DFT results

ScHf3N4 (Pm-3m), face: (5 1 1)
functional: r²SCAN
share of the equilibrium shape on {511}: 2 %